First-principles data

| Compound | Space group | Functional | Result |
|---|---|---|---|
| MgCrIr4Ga2 | P4/mmm | DFT-r2SCAN | abs(CQ) for Cr 2.18 MHz; frequency of the uppermost Cr NQR line 1.24 MHz |
| C10H10AuClN2S2 | #15 | r²SCAN+rVV10 | abs(CQ) for S 28.6 MHz; frequency of the uppermost S NQR line 14.5 MHz; electric field gradient Vzz at Cl 2.30 ×10²¹ V/m²; Cl-site field-gradient asymmetry parameter 0.81; abs(CQ) for Cl 4.54 MHz; frequency of the uppermost Cl NQR line 2.51 MHz |
| O1 Rb1 Se2 U1 | #11 | r²SCAN+rVV10 | abs(CQ) for O 0.666 MHz; frequency of the uppermost O NQR line 0.199 MHz |
| La2 Pd1 Ru1 | #123 | DFT-r2SCAN | abs(CQ) for Ru 44.6 MHz; frequency of the uppermost Ru NQR line 13.4 MHz; electric field gradient Vzz at Pd -0.34 ×10²¹ V/m²; Pd-site field-gradient asymmetry parameter 0.00; abs(CQ) for Pd 5.44 MHz; frequency of the uppermost Pd NQR line 1.63 MHz |
| LiCrSnF6 | P312 | r²SCAN+U | abs(CQ) for Cr 1.12 MHz; frequency of the uppermost Cr NQR line 0.560 MHz; electric field gradient Vzz at Sn -3.22 ×10²¹ V/m²; Sn-site field-gradient asymmetry parameter 0.00; electric field gradient Vzz at F 7.93 ×10²¹ V/m²; F-site field-gradient asymmetry parameter 0.48 |
| Al1 In1 Si2 Sr3 | #44 | DFT-r2SCAN | abs(CQ) for Al 2.70 MHz; frequency of the uppermost Al NQR line 0.811 MHz |
| In2 Sr1 | #74 | DFT-r2SCAN | abs(CQ) for In 44.7 MHz; frequency of the uppermost In NQR line 7.30 MHz |
| B4 Nb1 Zr1 | #71 | DFT-r2SCAN | abs(CQ) for Nb 35.2 MHz; frequency of the uppermost Nb NQR line 5.87 MHz; electric field gradient Vzz at B 0.22 ×10²¹ V/m²; B-site field-gradient asymmetry parameter 0.91; abs(CQ) for B 0.215 MHz; frequency of the uppermost B NQR line 0.122 MHz |
| Sr2ScUO6 | P21/c | r²SCAN+U | abs(CQ) for Sc 2.68 MHz; frequency of the uppermost Sc NQR line 0.568 MHz |
| Al1 Ga1 Ti1 | #63 | DFT-r2SCAN | abs(CQ) for Ga 31.0 MHz; frequency of the uppermost Ga NQR line 17.5 MHz; electric field gradient Vzz at Al -0.05 ×10²¹ V/m²; Al-site field-gradient asymmetry parameter 0.72; abs(CQ) for Al 0.191 MHz; frequency of the uppermost Al NQR line 0.053 MHz |
| C3 Co1 N3 Sr3 | #176 | DFT-r2SCAN | abs(CQ) for N 1.73 MHz; frequency of the uppermost N NQR line 1.70 MHz |
| Rb2ThCl6 | P21/c | r²SCAN+rVV10 | abs(CQ) for Th 442 MHz; frequency of the uppermost Th NQR line 122 MHz |
| La3NiIr2Sn3 | P-62m | DFT-r2SCAN | abs(CQ) for Ni 14.0 MHz; frequency of the uppermost Ni NQR line 7.02 MHz; electric field gradient Vzz at Sn 9.39 ×10²¹ V/m²; Sn-site field-gradient asymmetry parameter 0.32 |
| CsLiAmO3 | Cmcm | DFT-r2SCAN | abs(CQ) for Li 0.141 MHz; frequency of the uppermost Li NQR line 0.075 MHz |
| Sr4GeSe5 | I4 | r²SCAN+rVV10 | abs(CQ) for Ge 55.2 MHz; frequency of the uppermost Ge NQR line 9.20 MHz |
| Pd1 Sc1 Se3 Sr1 | #63 | DFT-r2SCAN | abs(CQ) for Sc 5.77 MHz; frequency of the uppermost Sc NQR line 1.19 MHz |
| Br4 Cl2 Ga2 Zr1 | #12 | r²SCAN+rVV10 | abs(CQ) for Zr 20.7 MHz; frequency of the uppermost Zr NQR line 6.10 MHz; electric field gradient Vzz at Br -10.7 ×10²¹ V/m²; Br-site field-gradient asymmetry parameter 0.34; abs(CQ) for Br 80.1 MHz; frequency of the uppermost Br NQR line 40.8 MHz |
| Al1 In1 La1 Y1 | #99 | DFT-r2SCAN | abs(CQ) for Al 0.241 MHz; frequency of the uppermost Al NQR line 0.072 MHz |
| KGe3SbO9 | P-6c2 | DFT-r2SCAN | abs(CQ) for Ge 24.2 MHz; frequency of the uppermost Ge NQR line 4.02 MHz; electric field gradient Vzz at Sb -2.77 ×10²¹ V/m²; Sb-site field-gradient asymmetry parameter 0.00; abs(CQ) for Sb 36.4 MHz; frequency of the uppermost Sb NQR line 10.9 MHz |
| BaPtIn2Ge | I4mm | DFT-r2SCAN | abs(CQ) for In 249 MHz; frequency of the uppermost In NQR line 41.4 MHz; electric field gradient Vzz at Ge -3.19 ×10²¹ V/m²; Ge-site field-gradient asymmetry parameter 0.00; abs(CQ) for Ge 15.1 MHz; frequency of the uppermost Ge NQR line 2.52 MHz |
| La1 Mg1 Pd4 Sc2 | #166 | DFT-r2SCAN | abs(CQ) for Sc 18.1 MHz; frequency of the uppermost Sc NQR line 3.89 MHz; electric field gradient Vzz at Mg -0.29 ×10²¹ V/m²; Mg-site field-gradient asymmetry parameter 0.00; abs(CQ) for Mg 1.40 MHz; frequency of the uppermost Mg NQR line 0.420 MHz |
| Ba2Au4Sn3Sb | P-4m2 | DFT-r2SCAN | abs(CQ) for Sb 210 MHz; frequency of the uppermost Sb NQR line 63.0 MHz |
| Bi3 Eu2 Na3 Sr1 | #38 | r²SCAN+rVV10 | abs(CQ) for Eu 202 MHz; frequency of the uppermost Eu NQR line 60.6 MHz |
| Mo2 Nb3 Pd1 | #123 | DFT-r2SCAN | abs(CQ) for Pd 84.2 MHz; frequency of the uppermost Pd NQR line 25.3 MHz |
| BaCoGa3 | Pm-3m | DFT-r2SCAN | abs(CQ) for Ga 65.9 MHz; frequency of the uppermost Ga NQR line 32.9 MHz |
| CaMg2Cu2Si2 | R-3m | DFT-r2SCAN | abs(CQ) for Mg 2.76 MHz; frequency of the uppermost Mg NQR line 0.829 MHz; electric field gradient Vzz at Cu 5.81 ×10²¹ V/m²; Cu-site field-gradient asymmetry parameter 0.00; abs(CQ) for Cu 30.9 MHz; frequency of the uppermost Cu NQR line 15.4 MHz |
| Ba1 Ca2 Zn4 | #71 | DFT-r2SCAN | abs(CQ) for Ca 0.723 MHz; frequency of the uppermost Ca NQR line 0.151 MHz |
| Cu3 Sb1 | #194 | DFT-r2SCAN | abs(CQ) for Sb 73.4 MHz; frequency of the uppermost Sb NQR line 22.0 MHz |
| Al2 Ta1 V1 | #123 | DFT-r2SCAN | abs(CQ) for V 3.64 MHz; frequency of the uppermost V NQR line 0.780 MHz; electric field gradient Vzz at Al -2.37 ×10²¹ V/m²; Al-site field-gradient asymmetry parameter 0.36; abs(CQ) for Al 8.39 MHz; frequency of the uppermost Al NQR line 2.46 MHz |
| Li2 Na1 O6 Rh3 | #12 | DFT-r2SCAN | abs(CQ) for Li 0.041 MHz; frequency of the uppermost Li NQR line 0.021 MHz |
| Al2 Er1 Ni1 | #63 | DFT-r2SCAN | abs(CQ) for Al 7.56 MHz; frequency of the uppermost Al NQR line 2.26 MHz |
| Au3 Sb4 Sr2 Zn1 | #115 | r²SCAN+rVV10 | abs(CQ) for Zn 7.57 MHz; frequency of the uppermost Zn NQR line 2.27 MHz |